formula; symmetry; system; functional; substitution energy E_sub [eV]
SrVCoP2; I-4m2; Ni incorporated on the Co sublattice, substituted fraction x = 1/5; GGA-PBEsol; -0.2